First-principles data

Calculations on hexagonal Nb3AgS6 (space group P63/mcm) with r2SCAN yield an optical dielectric constant (real part, 633 nm) of 11 and an imaginary permittivity ε″ at 633 nm of 1.8. With r2SCAN+rVV10, we obtain for cubic ScLa6Se8 (space group Fm-3m) an optical dielectric constant (real part, 633 nm) of 2.2 and an imaginary permittivity ε″ at 633 nm of 2.2. Calculations on rhombohedral Zn4Au2Mg (space group R-3m) with r2SCAN yield an optical dielectric constant (real part, 633 nm) of -14 and an imaginary permittivity ε″ at 633 nm of 10. Calculations on orthorhombic Au5Pd2Mg (space group Pbam) with r2SCAN yield an optical dielectric constant (real part, 633 nm) of -9.7 and an imaginary permittivity ε″ at 633 nm of 14.